At the HSE06 level, Hf4Ti11WO32 in P1 (no spin) shows a density of 6.23 g/cm³.
According to r2SCAN, Sc8C3O in P-3m1 (no spin) has a density of 3.30 g/cm³, a cohesive energy of 5.77 eV/atom and a states at Fermi level of 1.005 per eV per atom.
According to r2SCAN, ordered Mg<sub>0.25</sub>Zn<sub>1.75</sub>ScTi<sub>2</sub>TaO<sub>10</sub> in P2, no. 3 has a density of 5.18 g/cm³, an energy above competing phases of 41 meV/atom and a cohesive energy of 6.27 eV/atom.
At the r2SCAN level, Ag15Cu8Cd(PO4)8 in P1 shows a density of 6.09 g/cm³, a cohesive energy of 4.28 eV/atom and a states at Fermi level of 0.058 per eV per atom.